Sb in Ag at 410 °C and −1.5 GPa / PBEsol barriers and modes in the five-frequency model (remark: positive pressure is hydrostatic tension) / log₁₀ solute diffusivity (cm²/s): -14.40